Calculated properties

formula & space group & method & calculated band gap [eV] \\
\hline
AmO$_{2}$F$_{2}$ & R$\bar{3}$m & HSE06 & 4.4 \\